First-principles data

rhombohedral MgSiF6 in R-3, gap: HSE06, wavelength: 157, thickness: 500 by an independent-particle absorption spectrum (r2SCAN, shifted to HSE06's gap) -> calculated offset of the absorption edge above E_g 0.55 eV, n(157 nm) 1.42, optical birefringence at 157 nm 0.001
monoclinic Ta3Te5 in C2/m by r2SCAN+rVV10 -> calculated density 9.27 g/cm^3, energy above the convex hull of competing phases 20 meV/atom, cohesive energy 5.09 eV atom⁻¹, DOS(E_F) 0.40 per eV per atom
monoclinic GaHfN2 in P2/m by DFT (r2SCAN) -> average volume per atom 12.1 Å3/atom
trigonal MgIBr(10-13) surface in P3m1 by r2SCAN+rVV10 -> E_surf 0.21 J/m2
SnSb2Se3S in Pnma by r2SCAN+rVV10 -> average volume per atom 27.6 Å3/atom
monoclinic SrCd2O3 in C2/m by DFT (r2SCAN) -> calculated density 7.00 g/cm^3, energy above the convex hull of competing phases 10 meV/atom, cohesive energy 3.90 eV atom⁻¹
monoclinic CaLaCoRuO6 in P21 by r2SCAN+U -> G 65 GPa, Young's modulus (Y) 172 GPa
hexagonal Bi2Ge2Te5 in P-3m1 by r2SCAN+D4 -> average volume per atom 31.3 Å3/atom